Compound & Space group & System & Functional & Result \\
\hline
ordered TlAgSe0.5Te0.5 & P-6m2 & - & HSE06 & energy of formation -0.3 eV/atom \\
ordered In0.5Al0.5P0.5As0.5 & R3m & at 1 GPa & r²SCAN & volume 24 Å³/atom \\